constrained RPA (on r2SCAN's bands without spin) gives TiBr2F (Immm) (bands: r2scan) a repulsion U in the frontier d bands by constrained RPA of 4.3 eV, a Hund's coupling J in the frontier d bands by constrained RPA of 0.45 eV, a ratio U/W of the frontier d bands by constrained RPA of 2.67 and a ratio of the cost of moving an electron between two ions to its orbitals' spread by hopping of 2.85.